First-principles data

HSE predicts that the point defect F(O) in θ-aluminium oxide in No. 12 (charge 0, spin 1/2, on the O site with 3 Al at a mean 1.79 Å, about Cs symmetry, nucleus: O with 4 Al at 1.80 to 1.99 Å, 1.8 Å from the atom with the most spin, mean of 2 alike) (remark: this charge is never the stable one) has an isotropic hyperfine interaction with the oxygen-17 nucleus of -64.6 MHz, a ¹⁷O dipolar hyperfine coupling T (A∥ = a_iso + 2T) of -6.15 MHz, a ¹⁷O quadrupole coupling constant of -0.77 MHz, an asymmetry of the EFG tensor of 0.38, an integrated spin magnetization in the atom's Voronoi volume of 0.050 electrons and a local s-channel spin population (PAW-sphere projection) of 0.007 electrons.
LAK predicts that B2 AlY (DFT-r2SCAN optimised crystal structure) has a ρ₀ × λ, isotropic constant electron mean free path of 25.3 ×10⁻¹⁶ Ω m².